## Y5Te, (110)-oriented slab, thickness ≈ 13 Å, Lu substituted for the outermost Y
DFT (LDA) results
work function φ: 3.21 eV

## CaRuNiSi2 in I-4m2, (100) surface, 4.0 Å film
BLYP results
work function φ: 3.45 eV